First-principles data

compound & case & method & remark & result \\
\hline
amorphous SiO$_2$ layer between (001)-oriented TiN electrodes with an additional 1.7 oxygen atoms per square nanometre & C on O's site (2.7 Å into the amorphous SiO2 from the electrode's outer plane; nearest its centre are C at 0.0 Å, Si at 1.7 Å and Si at 1.8 Å) in a stack & PBEsol on r2SCAN geometries & atoms' shifts narrowly missed their lab check; one small model of the interface; atoms move off their sites & initial-state Si 2p binding-energy shift caused by the defect (one atom 1.7 Å from the defect's centre) -1.03 eV; initial-state Si 2p binding-energy shift caused by the defect (mean over 2 atoms 1.8 Å from the defect's centre) -0.79 eV; initial-state O 1s binding-energy shift caused by the defect (one atom 2.7 Å from the defect's centre, the lower in value of 2 sorts there) -0.67 eV; initial-state O 1s binding-energy shift caused by the defect (one atom 2.7 Å from the defect's centre, the higher in value of 2 sorts there) -0.18 eV; initial-state O 1s binding-energy shift caused by the defect (one atom 2.8 Å from the defect's centre, the lower in value of 2 sorts there) -0.61 eV; initial-state O 1s binding-energy shift caused by the defect (mean over 2 atoms 2.8 Å from the defect's centre, the higher in value of 2 sorts there) -0.43 eV \\
wz-GaN with a cation-site Gd concentration of 8.33% & (0001) film at +3% biaxial strain, one quasi-random Ga44Gd4N48 cell, uniform polarization reversal through the layered hexagonal structure & PBEsol & not checked against measurements & switching barrier 358.2 meV per formula unit; energy of the reversed state relative to the start, with the dopants left in place 0.4 meV per formula unit \\
a-Ga-Zn-O (cation ratio Ga:Zn = 5:1) & 10 O atoms (those within 4 Å of the defect) at an O vacancy (charge +2; the missing O was bonded to 3 Ga and 1 Zn; nearest metals Ga at 1.9 Å, Zn at 2.4 Å, Ga at 2.4 Å, Ga at 2.5 Å and Ga at 3.2 Å) & r2SCAN & not checked against measurements; a learned potential made the glass; without the cell's charged background, about 0.2 eV higher per unit of positive charge & mean initial-state O 1s binding-energy shift (relative to the same atoms without the defect) 0.44 eV \\
a-In-Zn-O (cation ratio In:Zn = 1:2) & O atom (bonded to 1 In and 3 Zn; 3.02 Å from the defect) at interstitial H (charge -1; as H on metal; nearest metals Zn at 1.6 Å, In at 2.0 Å, Zn at 2.3 Å, Zn at 2.8 Å and In at 3.3 Å) & HSE06 on r2SCAN geometries & such values missed their lab check; a learned potential made the glass; usually not the lowest form at this charge & quadrupole coupling C_Q of ¹⁷O -2.51 MHz \\
clean AlN(10$\bar{1}$0) surface after uptake of 6.5 H atoms/nm² & reaction H(g) → H(surface), 0.93 nm² cell & r2SCAN+rVV10 & not checked against measurements & mean reaction energy (from zero up to this coverage) -3.21 eV \\
SiOCH model surface of methylated a-SiO$_2$ (2.8 Si-CH$_3$/nm², 1.4 OH/nm²) & reaction AcOH → OAc* + H* (by O-H scission, opening one of the surface's Si-O bonds; AcOH = acetic acid), 1.45 nm² cell & r2SCAN+rVV10 & one patch of a glass that a learned potential made; the slab may have a lower form & H-O distance at the transition state (a bond that the reaction forms) 1.23 Å; O-Si distance at the transition state (a bond that the reaction forms) 1.85 Å; O-H distance at the transition state (a bond that the reaction breaks) 1.17 Å; O-Si distance at the transition state (a bond that the reaction breaks) 1.88 Å; lower bound on the transition state's imaginary frequency 848 cm-1 \\
gas-phase dissociative electron attachment e⁻ + GeH3(SiMe3) → GeH2(SiMe3)⁻ + H & - & r2SCAN-D4//ωB97X-D3(BJ) & not checked against measurements & thermochemical threshold energy at 0 K 1.69 eV \\
second transition state in the aqueous cleavage of the Si-Si bond of Si(OH)3-SiH3 (a cluster model of silicon) by NH3 & 3 further explicit waters, etchant at 1 mol/L, associative path; at this point: Si-Si breaks & ωB97M-V/SMD//B3LYP-D4 & - & Si-Si Wiberg bond order (bond to the leaving group) 0.20; intrinsic atomic orbital charge on the central Si 1.86 e; intrinsic atomic orbital charge on the leaving Si -0.26 e \\